Ni4Ag (space group R-3m) by AM05 → formation energy 0.17 eV atom⁻¹
Pd1 Ru7 Si4 (space group I-42m) by DFT-PBEsol (remark: without LO-TO splitting) → ω_max(Γ) 398 1/cm
Mg3 Mo1 P4 (space group Pmn2_1), -0.5% uniaxial strain along [100] by B1WC → computed minimum direct energy gap 1.610 eV
ZnInNO (space group Pmc21) by HISS+SOC → computed electronic band gap 1.91 eV
Pb2 S2 Se1 Sn1 (space group P3m1) by DFT-HSE06 → computed electronic band gap 0.45 eV
KTaF6 (potassium hexafluorotantalate(V)) (space group Fm-3m) by DFT-PBEsol → cell volume per atom 23.4 Å³/atom
ZrGe (space group Cmcm), -1.5% biaxial strain in the (001) plane by OFR2 → cell volume per atom 18.2 Å³/atom
Au4H4SeS3 (space group Cm), -2.4% biaxial strain in the (100) plane by rVV10 → strain energy 1.309 meV per atom, average of the two in-plane principal stresses (tension taken as positive) -0.448 GPa
YAl2CNO (space group R-3m), on the lattice of ScAl2CNO by evGW@r²SCAN → computed electronic band gap 0.89 eV
Pt1 Ta2 (space group I4/mmm) by revTPSS (remark: doubtful: it includes the strain energy of another functional's geometry) → formation energy -0.42 eV atom⁻¹
Ni3In2Ge (space group P6/mmm) by DFT (LDA) (remark: without LO-TO splitting) → ω_max(Γ) 315 1/cm
Ca2Au4ZnGaIn2 (space group C222) by MACE-MPA-0 (machine-learned potential) → cell volume per atom 22.6 Å³/atom